- zincblende Ge₀.₅Si₀.₅ (F4̄3m, no. 216), P at an interstitial site, ordered model, q = -1: r²SCAN + T-matrix (remark: not checked against measurements; the real, disordered material conducts heat much less well) frequency of the lowest phonon-scattering resonance, sharp or broad, determined from scattering phase shifts 1.3 THz